Simulation summary

r2SCAN predicts that hexagonal MgCrN2 (P63/mmc, #194) has a mean phonon frequency (Mg) of 368 cm-1, a mean phonon frequency (Cr) of 355 cm-1 and a mean phonon frequency (N) of 585 cm-1. r2SCAN+rVV10 gives tetragonal CuSbAs2 (I-42d, #122) a mean phonon frequency of 151 cm-1, a Debye temperature of the mean phonon frequency of 289 K, a widest phonon gap of 0 cm-1, a zero point energy of 28.0 meV/atom and an isochoric specific heat at 298 K of 0.283 J/(g K). r2SCAN gives rhombohedral B6C (R-3m, #166) a mean phonon frequency (B) of 717 cm-1 and a mean phonon frequency (C) of 763 cm-1. r2SCAN gives orthorhombic CaNb2O4 (Pbcm, #57) a mean phonon frequency (Ca) of 228 cm-1, a mean phonon frequency (Nb) of 288 cm-1 and a mean phonon frequency (O) of 467 cm-1.